Computed values

When interstitial O next to a vacancy of Y in YSi [Cmcm] (in a hole beside the vacant site) is calculated with DFT (PBEsol) (remark: not checked against measurements; probably only metastable against splitting into two defects), the formation energy relative to the most stable O site in the extreme Y-rich limit, where a native defect has zero formation energy is 5.78 eV, the formation energy relative to the most stable O site in the extreme Si-rich limit, where a native defect has zero formation energy is 1.31 eV and the ΔE_f relative to the most stable O site (midpoint chemical potentials) is 3.10 eV.
We ran r2SCAN meta-GGA on interstitial O next to a vacancy of Ca in Al2Ca [Fd-3m] (remark: not checked against measurements) and found that its formation energy relative to the most stable O site in the extreme Al-rich limit, where a native defect has zero formation energy is 0.46 eV, its formation energy relative to the most stable O site in the extreme Ca-rich limit, where a native defect has zero formation energy is 2.74 eV and its ΔE_f relative to the most stable O site (midpoint chemical potentials) is 1.60 eV.
We ran r2SCAN meta-GGA on off-center O on the Si site in ZrSi2 (zirconium silicide) [Cmcm] (Wyckoff 4c site of Si, shortest interatomic distance 2.39 Å (to Si)) (remark: not checked against measurements) and found that its formation energy relative to the most stable O site in the extreme Si-rich limit, where a native defect has zero formation energy is 1.20 eV.
When a vacancy–O defect pair (Va_Al–O_i) in intermetallic Al3V [I4/mmm] (D0_22 phase, vacant Al 4d site) is calculated with r2SCAN meta-GGA (remark: not checked against measurements; it's magnetic in only some functionals), the formation energy relative to the most stable O site in the extreme Al-rich limit, where a native defect has zero formation energy is 3.20 eV, the formation energy relative to the most stable O site in the extreme V-rich limit, where a native defect has zero formation energy is 0.65 eV and the ΔE_f relative to the most stable O site (midpoint chemical potentials) is 1.60 eV.
When a vacancy–O defect pair (Vac_Sc–O_i) in intermetallic Al2Sc [Fd-3m] is calculated with RPBE (remark: not checked against measurements), the formation energy relative to the most stable O site in the extreme Al-rich limit, where a native defect has zero formation energy is 0.59 eV, the formation energy relative to the most stable O site in the extreme Sc-rich limit, where a native defect has zero formation energy is 2.44 eV and the ΔE_f relative to the most stable O site (midpoint chemical potentials) is 1.52 eV.
We ran RPBE on a vacancy–O defect pair (Vac_Al–O_i) in intermetallic Al2Ti [Cmmm] (vacant Al 2b position, lattice parameter a < b) (remark: not checked against measurements) and found that its formation energy relative to the most stable O site in the extreme Al-rich limit, where a native defect has zero formation energy is 1.16 eV, its formation energy relative to the most stable O site in the extreme Ti-rich limit, where a native defect has zero formation energy is 0.46 eV and its ΔE_f relative to the most stable O site (midpoint chemical potentials) is 0.81 eV.